Calculated properties

Formula; Symmetry; Method; Remark; Formation energy referenced to the P-3m1 phases of Pd2AuSn2 and Pd2CuSn2 [meV/atom]
Pd4CuAuSn4; C2/m; r2SCAN+SOC; doubtful: it includes the strain energy of another functional's geometry; 3.483